Relaxed structures from a DFT study of Ge on Ga's site at the Ga core of the perfect 60° dislocation in GaAs (F-43m)

They can include metastable forms and reference structures, such as a clean host or a free molecule. Learned potentials proposed many of the starting structures, and made any amorphous part.

The defect in the dipole's cell (As288Ga287Ge, net moment 1 μB), relaxed in r2SCAN:
576
Lattice="18.9511 -19.7375 -0.8986 22.6495 19.7375 0.508 0 0 16.0337" pbc="T T T"
As 24.781 -0.439 -0.219
As 23.013 -3.712 0.014
Ga 18.337 -2.88 0
Ga 25.316 -2.868 0.016
Ga 23.179 -6.173 0.142
As 16.101 -3.755 0.086
As 20.647 -16.858 0.207
Ga 23.027 -16.023 0.205
As 23.191 -13.556 0.235
As 25.608 -10.271 0.231
Ga 20.928 -9.452 0.222
As 20.873 -6.993 0.163
As 27.961 -6.912 0.207
Ga 16.269 -6.195 0.223
As 30.352 -3.42 0.184
Ga 16.132 -16.032 0.264
As 16.278 -13.58 0.324
Ga 25.555 -12.763 0.251
Ga 18.582 -12.739 0.264
As 18.624 -10.285 0.266
Ga 27.954 -9.434 0.271
Ga 30.304 -5.982 0.273
Ga 14.069 -9.479 0.386
As 14.013 -7.058 0.39
Ga 11.646 -3.02 0.415
As 11.139 -0.645 0.382
As 11.784 -10.285 0.511
Ga 32.91 -2.761 0.463
Ga 9.474 -6.369 0.621
As 7.161 -7.047 0.726
As 9.471 -3.986 0.744
As 33.651 -0.368 0.652
As 40.43 -0.436 0.658
Ga 36.015 0.43 0.663
As 36.476 2.863 0.832
Ga 5.17 -2.855 0.875
Ga 1.202 0.443 1.045
Ga 32.117 3.999 1.009
Ga 34.442 7.048 0.959
As 5.71 -0.439 1.071
Ga 8.136 0.33 1.066
As 8.823 2.744 1.137
As 32.122 6.382 1.06
Ge 30.335 0.874 1.228
As 29.842 3.238 1.239
Ga 29.811 10.283 1.168
Ga 11.358 3.45 1.266
As 11.315 6.002 1.251
Ga 13.651 6.922 1.329
Ga 27.549 7.09 1.266
As 13.656 9.444 1.275
As 27.516 9.507 1.271
Ga 16.002 10.268 1.348
As 16.063 12.756 1.348
Ga 25.33 13.592 1.342
Ga 25.444 3.745 1.418
As 18.404 6.151 1.412
As 25.307 6.191 1.366
Ga 20.71 6.982 1.411
As 20.668 9.443 1.379
Ga 22.972 10.282 1.357
As 23.026 12.739 1.38
Ga 18.423 13.554 1.393
As 25.502 16.043 1.418
As 14.447 -0.545 1.545
As 16.252 2.834 1.467
As 23.209 2.863 1.52
Ga 18.554 3.685 1.499
As 18.621 16.019 1.45
Ga 20.996 16.864 1.461
Ga 16.676 0.385 1.671
As 21.358 -0.441 1.761
As 28.284 -0.293 1.783
Ga 23.612 0.423 1.753
As 19.52 -3.718 2.026
Ga 21.795 -2.881 1.989
As 26.615 -3.629 2.063
Ga 14.934 -2.93 2.072
Ga 28.959 -2.718 2.103
Ga 19.54 -16.019 2.22
Ga 22.042 -12.73 2.24
As 22.096 -10.264 2.228
Ga 24.427 -9.445 2.225
As 17.42 -7.016 2.227
As 24.396 -6.967 2.161
Ga 19.698 -6.172 2.159
Ga 26.724 -6.116 2.185
As 17.203 -16.882 2.257
As 19.711 -13.561 2.261
Ga 15.172 -12.737 2.341
As 29.118 -10.317 2.294
Ga 17.48 -9.463 2.275
As 31.475 -6.886 2.306
As 15.195 -10.301 2.373
Ga 12.871 -6.265 2.412
Ga 33.853 -6.125 2.447
As 12.751 -3.853 2.399
Ga 10.638 -9.519 2.54
As 34.012 -3.642 2.498
Ga 32.511 0.723 2.531
As 10.614 -7.122 2.598
Ga 36.449 -2.868 2.56
As 36.989 -0.44 2.688
Ga 39.366 0.421 2.679
Ga 6.073 -6.206 2.756
Ga 8.462 -3.094 2.791
Ga 35.434 3.77 2.845
As 6.159 -3.774 2.854
As 35.527 6.197 2.937
As 2.274 -0.415 3.043
As 33.13 3.057 2.958
As 9.051 -0.727 3.092
Ga 4.652 0.437 3.074
As 5.205 2.865 3.105
Ga 7.654 3.621 3.136
Ga 30.986 7.122 3.099
As 7.76 6.113 3.161
Ga 10.139 6.891 3.234
As 30.962 9.522 3.151
As 12.668 2.704 3.309
Ga 28.722 3.934 3.281
As 28.702 6.338 3.261
Ga 12.486 10.32 3.258
Ga 26.389 10.314 3.291
As 26.423 12.748 3.332
Ga 13.149 0.233 3.427
Ga 14.989 3.635 3.428
As 14.878 6.122 3.357
As 21.879 6.161 3.423
Ga 17.206 6.964 3.402
Ga 24.157 7.008 3.375
As 17.179 9.442 3.362
As 24.11 9.458 3.355
Ga 19.508 10.262 3.383
As 19.571 12.727 3.395
Ga 21.9 13.563 3.394
Ga 24.433 16.889 3.439
As 19.765 2.857 3.53
As 26.568 2.934 3.455
Ga 22.038 3.705 3.507
As 22.097 16.022 3.455
As 17.897 -0.447 3.725
Ga 20.155 0.41 3.723
Ga 27.069 0.536 3.746
As 24.847 -0.418 3.787
As 23.021 -3.702 4.022
Ga 18.337 -2.881 4.009
Ga 25.326 -2.856 4.025
Ga 23.184 -6.166 4.149
As 16.101 -3.756 4.094
As 20.647 -16.858 4.216
Ga 23.027 -16.023 4.213
As 23.19 -13.557 4.243
As 25.607 -10.273 4.239
Ga 20.928 -9.451 4.229
As 20.877 -6.989 4.171
As 27.956 -6.916 4.213
Ga 16.268 -6.196 4.231
As 30.325 -3.431 4.185
Ga 16.108 -16.037 4.266
As 16.269 -13.583 4.331
Ga 25.554 -12.764 4.259
Ga 18.576 -12.741 4.271
As 18.623 -10.285 4.274
Ga 27.952 -9.436 4.278
Ga 30.295 -5.987 4.275
Ga 14.067 -9.483 4.393
As 14.012 -7.061 4.398
Ga 11.647 -3.019 4.425
As 11.14 -0.645 4.392
As 11.783 -10.293 4.519
Ga 32.846 -2.723 4.476
Ga 9.475 -6.369 4.63
As 33.368 -0.277 4.616
As 7.162 -7.047 4.736
As 40.438 -0.441 4.668
Ga 35.837 0.451 4.652
As 9.472 -3.986 4.753
As 36.437 2.863 4.832
Ga 5.17 -2.856 4.884
Ga 32.129 3.958 5.017
Ga 34.441 7.038 4.966
As 5.711 -0.44 5.079
Ga 8.137 0.33 5.074
Ga 1.206 0.444 5.053
As 8.823 2.743 5.146
As 32.129 6.349 5.068
As 29.893 3.126 5.219
Ga 29.813 10.284 5.179
Ga 11.358 3.45 5.274
As 11.315 6.002 5.259
Ga 13.65 6.923 5.337
Ga 27.551 7.097 5.281
As 13.656 9.445 5.283
As 27.517 9.512 5.284
As 18.405 6.151 5.422
As 25.307 6.196 5.381
Ga 20.711 6.981 5.423
As 20.669 9.443 5.389
Ga 16.001 10.269 5.356
Ga 22.973 10.281 5.367
As 23.027 12.738 5.39
As 16.064 12.757 5.355
Ga 18.424 13.554 5.401
Ga 25.331 13.588 5.355
As 25.503 16.041 5.428
As 16.254 2.834 5.476
As 23.202 2.862 5.533
Ga 18.557 3.685 5.509
Ga 25.43 3.752 5.457
As 18.621 16.017 5.458
Ga 20.996 16.861 5.468
As 14.448 -0.545 5.554
Ga 16.676 0.385 5.683
Ga 23.627 0.423 5.748
As 21.37 -0.44 5.764
As 28.267 -0.356 5.799
As 19.522 -3.716 6.034
Ga 21.798 -2.88 5.997
As 26.604 -3.654 6.073
Ga 14.934 -2.931 6.081
Ga 28.949 -2.77 6.128
Ga 30.246 0.912 6.11
Ga 19.529 -16.022 6.223
Ga 22.037 -12.733 6.247
As 22.092 -10.268 6.236
Ga 24.423 -9.452 6.232
As 17.422 -7.014 6.235
As 24.389 -6.975 6.17
Ga 19.7 -6.17 6.167
Ga 26.715 -6.134 6.194
As 17.188 -16.884 6.256
As 19.706 -13.564 6.267
As 29.117 -10.316 6.301
Ga 17.483 -9.46 6.283
As 31.473 -6.883 6.31
Ga 15.178 -12.73 6.352
As 15.198 -10.296 6.382
Ga 12.871 -6.267 6.42
Ga 33.85 -6.114 6.447
As 12.751 -3.854 6.407
Ga 10.639 -9.523 6.547
As 34.005 -3.626 6.482
As 10.614 -7.125 6.606
Ga 36.44 -2.859 6.559
As 36.933 -0.424 6.644
Ga 39.33 0.423 6.658
Ga 6.074 -6.208 6.766
Ga 8.462 -3.096 6.8
Ga 32.558 0.728 6.762
As 6.159 -3.776 6.863
Ga 35.455 3.787 6.865
As 33.166 3.08 6.99
As 35.536 6.209 6.95
As 9.05 -0.728 7.101
As 2.276 -0.415 7.05
Ga 4.653 0.438 7.082
As 5.206 2.865 7.113
Ga 7.654 3.621 7.144
Ga 30.995 7.11 7.102
Ga 28.756 3.922 7.235
As 7.76 6.113 7.169
Ga 10.139 6.891 7.242
As 30.965 9.513 7.157
As 12.668 2.704 7.317
As 28.711 6.325 7.263
Ga 12.486 10.322 7.265
Ga 26.393 10.305 7.309
As 26.425 12.742 7.345
Ga 13.147 0.232 7.435
Ga 14.988 3.635 7.435
As 14.877 6.121 7.365
As 21.882 6.159 7.434
Ga 17.205 6.964 7.41
Ga 24.16 7.01 7.39
As 17.178 9.442 7.369
As 24.111 9.458 7.367
Ga 19.507 10.262 7.391
As 19.571 12.728 7.403
Ga 21.899 13.563 7.402
Ga 24.432 16.891 7.446
As 19.767 2.856 7.542
As 26.596 2.917 7.458
Ga 22.04 3.702 7.524
As 22.097 16.021 7.463
As 17.906 -0.446 7.734
Ga 20.168 0.41 7.731
As 24.822 -0.433 7.802
Ga 27.04 0.498 7.755
As 23.017 -3.708 8.032
Ga 18.339 -2.88 8.017
Ga 25.323 -2.869 8.036
As 16.102 -3.755 8.103
As 20.641 -16.858 8.219
Ga 23.023 -16.024 8.219
As 25.606 -10.274 8.247
Ga 20.927 -9.452 8.238
As 20.874 -6.991 8.18
As 27.957 -6.919 8.222
Ga 16.269 -6.195 8.24
Ga 23.181 -6.171 8.159
As 30.337 -3.434 8.203
Ga 16.119 -16.036 8.279
As 16.274 -13.582 8.341
As 23.188 -13.557 8.25
Ga 25.553 -12.765 8.267
Ga 18.578 -12.74 8.28
As 18.623 -10.285 8.282
Ga 27.953 -9.439 8.287
Ga 30.299 -5.991 8.286
Ga 14.068 -9.481 8.402
As 14.013 -7.06 8.407
Ga 11.646 -3.022 8.432
As 11.139 -0.647 8.4
As 11.784 -10.291 8.529
Ga 32.879 -2.744 8.49
Ga 9.474 -6.372 8.638
As 7.162 -7.054 8.744
As 40.416 -0.433 8.655
As 33.522 -0.327 8.703
Ga 35.922 0.442 8.684
As 9.471 -3.989 8.761
As 36.458 2.867 8.849
Ga 5.171 -2.855 8.891
Ga 32.131 3.965 9.034
Ga 34.441 7.041 8.978
As 5.713 -0.439 9.086
Ga 8.138 0.331 9.082
Ga 1.193 0.445 9.052
As 32.129 6.354 9.083
As 8.824 2.744 9.154
As 29.892 3.123 9.222
Ga 29.814 10.275 9.186
Ga 11.358 3.45 9.282
As 11.314 6.002 9.267
Ga 13.65 6.923 9.345
Ga 27.568 7.06 9.299
As 13.655 9.446 9.29
As 27.524 9.485 9.296
As 18.403 6.15 9.429
As 25.314 6.186 9.39
Ga 20.708 6.981 9.429
As 20.667 9.443 9.396
Ga 16 10.272 9.361
Ga 22.97 10.282 9.376
As 23.026 12.738 9.397
As 16.06 12.762 9.356
Ga 18.421 13.558 9.405
Ga 25.329 13.593 9.36
As 25.503 16.044 9.434
As 16.251 2.833 9.484
As 23.22 2.86 9.544
Ga 18.553 3.684 9.517
Ga 25.457 3.741 9.463
As 18.616 16.024 9.457
Ga 20.991 16.865 9.473
As 14.446 -0.546 9.561
Ga 16.675 0.384 9.687
As 21.375 -0.439 9.78
As 28.277 -0.359 9.811
Ga 23.635 0.421 9.773
As 19.522 -3.716 10.043
Ga 21.798 -2.881 10.007
As 26.606 -3.657 10.084
Ga 14.933 -2.931 10.089
Ga 28.951 -2.77 10.139
Ga 30.28 0.893 10.065
Ga 19.538 -16.02 10.234
As 22.093 -10.267 10.245
Ga 24.423 -9.452 10.241
As 17.422 -7.014 10.244
As 24.389 -6.976 10.178
Ga 19.7 -6.17 10.176
Ga 26.716 -6.136 10.203
As 17.201 -16.881 10.269
As 19.71 -13.562 10.276
Ga 22.04 -12.732 10.256
As 29.117 -10.318 10.31
Ga 17.483 -9.459 10.292
As 31.474 -6.888 10.321
Ga 15.18 -12.73 10.36
As 15.199 -10.296 10.391
Ga 12.87 -6.267 10.429
As 12.751 -3.855 10.416
Ga 33.853 -6.13 10.458
As 34.017 -3.646 10.5
Ga 10.638 -9.525 10.557
As 10.613 -7.126 10.615
Ga 36.453 -2.869 10.572
As 36.988 -0.438 10.672
Ga 39.367 0.423 10.679
Ga 32.584 0.725 10.744
Ga 6.073 -6.206 10.771
Ga 8.461 -3.095 10.807
As 6.158 -3.775 10.87
Ga 35.457 3.788 10.874
As 2.272 -0.413 11.049
As 33.169 3.079 11.005
As 35.538 6.21 10.96
As 9.05 -0.727 11.109
Ga 4.65 0.438 11.085
As 5.204 2.865 11.119
Ga 30.994 7.109 11.116
Ga 7.653 3.621 11.152
As 7.759 6.113 11.177
As 30.964 9.511 11.168
As 12.667 2.704 11.326
Ga 28.794 3.855 11.302
As 28.728 6.278 11.288
Ga 10.139 6.89 11.25
Ga 12.486 10.318 11.274
Ga 26.389 10.313 11.303
As 26.423 12.748 11.347
Ga 13.148 0.233 11.443
Ga 14.987 3.635 11.444
As 14.876 6.122 11.373
As 21.879 6.16 11.438
Ga 17.204 6.965 11.417
Ga 24.158 7.006 11.394
As 17.177 9.442 11.375
As 24.11 9.456 11.372
Ga 19.506 10.263 11.397
As 19.57 12.729 11.407
Ga 21.899 13.565 11.408
As 19.766 2.857 11.546
As 26.607 2.908 11.479
Ga 22.04 3.703 11.525
As 22.097 16.024 11.465
Ga 24.432 16.892 11.451
As 17.897 -0.448 11.739
Ga 20.155 0.41 11.735
As 24.855 -0.428 11.822
Ga 27.089 0.499 11.793
As 23.02 -3.706 12.04
Ga 18.336 -2.881 12.025
Ga 25.326 -2.868 12.047
As 16.1 -3.756 12.111
As 20.649 -16.857 12.229
Ga 23.028 -16.023 12.228
Ga 20.929 -9.451 12.247
As 20.876 -6.99 12.188
As 27.957 -6.92 12.232
Ga 16.267 -6.196 12.248
Ga 23.183 -6.17 12.167
As 30.333 -3.439 12.215
Ga 16.127 -16.033 12.288
As 16.277 -13.58 12.349
As 23.19 -13.557 12.259
Ga 25.555 -12.765 12.276
Ga 18.582 -12.739 12.289
As 18.624 -10.284 12.291
As 25.607 -10.274 12.256
Ga 27.953 -9.439 12.296
Ga 30.298 -5.993 12.296
Ga 14.066 -9.484 12.411
As 14.011 -7.062 12.415
Ga 11.646 -3.02 12.441
As 11.139 -0.645 12.408
As 11.782 -10.296 12.538
Ga 32.871 -2.766 12.497
Ga 9.474 -6.369 12.646
As 40.449 -0.44 12.667
As 33.538 -0.348 12.674
Ga 35.953 0.447 12.692
As 7.16 -7.046 12.75
As 9.471 -3.987 12.769
Ga 5.168 -2.855 12.899
As 36.463 2.872 12.858
Ga 32.116 3.945 13.048
Ga 34.437 7.034 12.988
As 5.706 -0.438 13.094
Ga 8.133 0.33 13.09
Ga 1.213 0.445 13.062
As 32.125 6.34 13.095
As 8.821 2.743 13.162
Ga 29.81 10.285 13.19
As 29.927 3.004 13.307
Ga 11.357 3.45 13.291
As 11.314 6.002 13.276
Ga 27.552 7.088 13.278
As 13.655 9.444 13.3
As 27.517 9.506 13.289
As 18.403 6.152 13.437
As 25.31 6.185 13.392
Ga 13.649 6.922 13.354
Ga 20.709 6.982 13.436
As 20.667 9.444 13.403
Ga 16.001 10.265 13.37
Ga 22.97 10.283 13.381
As 23.025 12.74 13.404
As 16.065 12.751 13.367
Ga 18.425 13.551 13.414
Ga 25.328 13.593 13.367
As 25.5 16.045 13.442
As 16.252 2.834 13.491
As 23.209 2.861 13.545
Ga 18.554 3.686 13.523
Ga 25.448 3.737 13.472
As 18.629 16.014 13.466
Ga 21.002 16.862 13.481
As 14.447 -0.545 13.57
Ga 16.676 0.385 13.697
As 21.359 -0.442 13.777
Ga 23.612 0.421 13.762
As 28.321 -0.348 13.862
Ga 21.795 -2.882 14.013
As 19.52 -3.717 14.051
As 26.607 -3.656 14.093
Ga 14.934 -2.93 14.097
Ga 19.543 -16.02 14.243
Ga 24.424 -9.452 14.25
As 24.389 -6.976 14.187
Ga 19.699 -6.171 14.184
Ga 26.715 -6.134 14.212
Ga 28.95 -2.762 14.153
As 17.208 -16.881 14.277
As 19.712 -13.562 14.285
Ga 22.041 -12.732 14.264
As 22.094 -10.267 14.253
As 29.117 -10.317 14.32
Ga 17.484 -9.459 14.3
As 17.421 -7.014 14.252
As 31.475 -6.886 14.332
Ga 15.185 -12.727 14.369
As 15.2 -10.294 14.4
Ga 12.871 -6.265 14.437
As 12.751 -3.853 14.424
Ga 33.857 -6.136 14.466
As 34.03 -3.656 14.5
Ga 30.292 0.849 14.537
Ga 10.638 -9.52 14.563
As 10.614 -7.122 14.623
Ga 36.465 -2.872 14.576
As 37.022 -0.446 14.67
Ga 39.389 0.421 14.679
Ga 32.748 0.709 14.736
Ga 6.072 -6.205 14.78
Ga 8.461 -3.094 14.815
As 6.157 -3.774 14.878
Ga 35.475 3.793 14.89
As 33.18 3.091 15.017
As 35.543 6.214 14.97
As 9.049 -0.727 15.117
As 2.272 -0.413 15.067
Ga 4.651 0.438 15.099
As 5.205 2.865 15.13
Ga 30.982 7.124 15.111
Ga 7.654 3.621 15.162
Ga 28.755 3.947 15.23
As 7.76 6.113 15.187
As 30.962 9.524 15.172
As 12.667 2.704 15.334
As 28.697 6.346 15.271
Ga 10.139 6.891 15.26
Ga 12.486 10.32 15.284
Ga 26.39 10.311 15.312
As 14.877 6.121 15.382
As 21.88 6.16 15.446
Ga 17.205 6.964 15.427
Ga 24.158 7.01 15.396
As 17.178 9.442 15.386
As 24.109 9.459 15.378
Ga 19.507 10.262 15.407
As 19.57 12.728 15.42
As 26.423 12.746 15.355
Ga 21.899 13.565 15.419
Ga 13.147 0.233 15.452
As 26.605 2.901 15.471
Ga 14.988 3.635 15.452
Ga 22.037 3.703 15.532
As 22.097 16.024 15.48
Ga 24.432 16.892 15.463
As 19.764 2.857 15.554
As 17.9 -0.446 15.749
Ga 20.16 0.411 15.744
Ga 27.002 0.458 15.765
